Calculated properties

Q: What does B2GP-PLYP-D3(BJ)//ωB97X-D3(BJ) give for gaseous Rh(acac)(CO) (name: (acetylacetonato)(carbonyl)rhodium) (remark: not checked against measurements)?
A: The IP_vert is 7.82 eV, the adiabatic ionization energy is 7.68 eV, the vertical electron affinity (VEA) is 1.34 eV, the EA_adiab is 1.78 eV and the anion vertical detachment energy is 2.56 eV.